Simulation summary

[GGA-PBEsol] HgS (P6₃mc, no. 186), +0.75% biaxial strain in the (0001) plane: energy relative to the unstrained cell = 0.799 meV/atom, mean in-plane stress, positive in tension = 0.717 GPa
[GGA-PBE] wurtzite AlP (P63mc), +1% uniaxial strain along [1-100]: energy relative to the unstrained cell = 0.806 meV/atom, uniaxial stress, positive in tension = 1.240 GPa